First-principles data

| Compound | Case | Theory | Result |
|---|---|---|---|
| Pca2₁ ZrO₂ with Al on 3.12% and Ta on 3.12% of the cation sites | σ = 0, single SQS configuration, Zr₃₀AlTaO₆₄ | r²SCAN+rVV10 | volume per cation site 33.67 Å3; mean polar displacement of the anions from their fluorite sites 0.271 Å |
| polar orthorhombic (Pca21) Hf₀.₅Zr₀.₅O₂ | ε = -1% (biaxial), (111) film, Hf₁₆Zr₁₆O₆₄ SQS supercell, uniform P reversal, spacer and polar layers trading places | r²SCAN+rVV10 | volume per cation site (TS) 33.36 Å3; theoretical bandgap (at the transition state) 4.88 eV |